BiZrBaNaO6 (space group F-43m, No. 216) by vdW-DF-C09 (remark: doubtful) → hole effective mass (harmonic mean over directions) 1.491 mₑ
ZrHfSrBaO6 (space group P2/m, No. 10) by r²SCAN (remark: doubtful) → hole effective mass (harmonic mean over directions) 1.280 mₑ
CsBa2PI2 (space group P-6m2), +2.25% shear strain between [0001] and [11-20] by DFT-LDA → hole effective mass (harmonic mean over directions) 2.323 mₑ, E_strain 1.033 meV/atom, shear stress component 0.364 GPa
SnGe3HfSiN8 (space group Pm, No. 6), +1.5% uniaxial strain along [100], other dimensions held by GGA-PBE (remark: doubtful) → hole effective mass (harmonic mean over directions) 1.614 mₑ
HfPtS4 (space group P2/m), +1.6% uniaxial strain along [001], other dimensions held by DFT-LDA (remark: doubtful) → hole effective mass (harmonic mean over directions) 0.624 mₑ
SnGaAlO5 (space group P2/m, No. 10) by GGA-PBEsol → hole effective mass (harmonic mean over directions) 3.944 mₑ
GaTe, two-dimensional structure, +6% uniaxial strain in its plane, at right angles to a shortest lattice vector, other dimensions held by WC → hole effective mass (harmonic mean over directions) 1.241 mₑ
Ge3Si3N8 (space group Imm2, No. 44), +0.75% biaxial strain in the (100) plane by r²SCAN → hole effective mass (harmonic mean over directions) 0.763 mₑ, E_strain 1.956 meV/atom, average in-plane stress (σxx + σyy)/2 (tensile > 0) 5.074 GPa
SrZnPF (space group P4/nmm) by PBE+D4 → hole effective mass (harmonic mean over directions) 0.432 mₑ
AlNi2Ti2Sb (space group R3m, No. 160), +1.6% biaxial strain in the (0001) plane by GGA-PBEsol (remark: doubtful) → hole effective mass (harmonic mean over directions) 1.035 mₑ
Zr2S3Se, two-dimensional structure, +0.8% biaxial strain in its plane by GLLB-SC (remark: doubtful) → hole effective mass (harmonic mean over directions) 1.350 mₑ
Li2SbBiO6 (space group R3, No. 146) by GGA-PBEsol (remark: doubtful) → hole effective mass (harmonic mean over directions) 4.129 mₑ
ZnSn3O4 (space group Cm, No. 8) by rev-vdW-DF2 (remark: doubtful) → hole effective mass (harmonic mean over directions) 3.709 mₑ
AlAgCs2F6 (space group Fm-3m, No. 225) by GLLB-SC (remark: doubtful) → hole effective mass (harmonic mean over directions) 6.122 mₑ
SnGe5Se2Te4 (space group Cm, No. 8), -1% uniaxial strain along [001] by GGA-PBE → hole effective mass (harmonic mean over directions) 0.246 mₑ, E_strain 0.755 meV/atom, σ (uniaxial, tension positive) -0.863 GPa
HfGeO4 (space group P-4m2) by RPBE (remark: doubtful) → hole effective mass (harmonic mean over directions) 1.679 mₑ
SrH4O3 (space group Pmc21) by PBE+D3(BJ) (remark: doubtful) → hole effective mass (harmonic mean over directions) 3.106 mₑ
Hg4MgS5 (space group I-4m2, No. 119) by mBJ → hole effective mass (harmonic mean over directions) 0.408 mₑ
PbCd3S2Se2 (space group Cm), -2% biaxial strain in the (100) plane by GGA-PBEsol → hole effective mass (harmonic mean over directions) 0.802 mₑ, E_strain 2.889 meV/atom, average in-plane stress (σxx + σyy)/2 (tensile > 0) -0.485 GPa
TiSnPb2S6 (space group Amm2, No. 38) by GGA-PBE (remark: doubtful) → hole effective mass (harmonic mean over directions) 1.488 mₑ
MgCdZn4O6 (space group P2/m), -1.6% biaxial strain in the (001) plane by r²SCAN (remark: doubtful) → hole effective mass (harmonic mean over directions) 0.728 mₑ
Sn3S5Se (space group P3m1, No. 156), at 1 GPa by r²SCAN+rVV10 → hole effective mass (harmonic mean over directions) 0.571 mₑ
Ti2SnCa3O9 (space group Cmmm, No. 65) by LDA+U → hole effective mass (harmonic mean over directions) 1.166 mₑ
CaPb2I6 (space group P3m1, No. 156), +1.5% biaxial strain in the (0001) plane, other dimensions held by PBE+D3(BJ) → hole effective mass (harmonic mean over directions) 1.017 mₑ, E_strain 1.909 meV/atom, average in-plane stress (σxx + σyy)/2 (tensile > 0) 0.504 GPa
SiSnO4 (space group P-4m2) by GGA-PBEsol → hole effective mass (harmonic mean over directions) 1.488 mₑ
SiGe5N8 (space group Pm, No. 6) by r²SCAN (remark: doubtful) → hole effective mass (harmonic mean over directions) 6.433 mₑ
Al2GaAs3 (space group Imm2, No. 44), at 3 GPa by DFT-LDA → hole effective mass (harmonic mean over directions) 0.204 mₑ
K2PtF6 (space group P-3m1) by GGA-PBE (remark: doubtful) → hole effective mass (harmonic mean over directions) 4.581 mₑ
Zr2CaBaO6 (space group Fm-3m, No. 225) by GGA-PBEsol (remark: doubtful) → hole effective mass (harmonic mean over directions) 1.214 mₑ
Cd5SeTe4 (space group R3m, No. 160), -2.4% biaxial strain in the (0001) plane by optB88-vdW → hole effective mass (harmonic mean over directions) 0.125 mₑ
TiZrSr2O6 (space group I4/m, No. 87), +5.4% shear strain between [100] and [001] by GGA-PBEsol (remark: doubtful) → hole effective mass (harmonic mean over directions) 2.192 mₑ
YLuSi2O7 (space group C2), -1.6% uniaxial strain along [001] by r²SCAN → hole effective mass (harmonic mean over directions) 2.360 mₑ, E_strain 1.428 meV/atom, σ (uniaxial, tension positive) -2.047 GPa